[r²SCAN+rVV10] low-cristobalite SiO2(101) (single-silanol coverage: 4.9 nm⁻²), band of the O-H stretch of weakly hydrogen-bonded OH bonded to Si (one mode per cell) at the reacting site before the step O-HfCl3* + H2S → O-HfCl2(SH)* + HCl (earlier: HfCl4 binds at O-H and loses Cl as HCl), supercell cross-section 1.6 nm² (remark: such values missed their lab check in r2SCAN+rVV10): harmonic wavenumber = 3634 cm-1, harmonic wavenumber with D in place of H = 2647 cm-1